Computed values

We ran GGA-PBE on NiAs-type MgSe and found that its total energy with respect to the NaCl-type structure is 6.75 meV per atom.